Computed values

Within LAK on r2SCAN geometries, an O atom (neighbours Zn at 1.95 Å (which has 3 O), Zn at 1.95 Å (4 O), In at 2.08 Å (5 O); 3.38 Å from the defect) at an O vacancy (charge 0; the missing O was bonded to 1 In, 1 Ga and 2 Zn; nearest metals In at 1.9 Å, Zn at 2.0 Å, Zn at 2.2 Å, Ga at 2.3 Å and Zn at 3.6 Å) in amorphous InGaZnO4 of low density (5.53 g/cm³) (remark: such values missed their lab check; a learned potential made the glass) is found to have a nuclear quadrupole coupling constant C_Q of ¹⁷O of 3.74 MHz and an asymmetry η_Q of the quadrupole coupling tensor of 0.53.